Computed values

[DFT-HSE06] Mg3Pt4Zn (I4/mmm): lowest optical phonon at the zone centre (negative if imaginary) = 78.33 cm⁻¹
[DFT-PBEsol] SnCSi (Imm2, orthorhombic), under biaxial strain of +2.4% in the (001) plane, other dimensions fixed: lowest optical phonon at the zone centre (negative if imaginary) = 87.15 cm⁻¹
[SevenNet-0+D3(BJ) (machine-learned potential)] K2Al2Se3Te (C2, monoclinic): lowest optical phonon at the zone centre (negative if imaginary) = 35.10 cm⁻¹
[r²SCAN+D3(BJ)] YBr2Cl (P1, triclinic): lowest optical phonon at the zone centre (negative if imaginary) = 44.39 cm⁻¹